First-principles data

With HSE06, we obtain for a vacancy of Hf in monoclinic HfO2 (P21/c) (net spin 1 μB at charge -3 and 0 μB at charge -4) (remark: one charge is never the lowest (negative U); the carrier changes its orbital on the way; the host also self-traps holes; from an extrapolated curve; such barriers missed their lab check, and real ones can be far lower) a hole capture barrier Eb (classical, CCD, initial charge state q = -4) of 0.06 eV.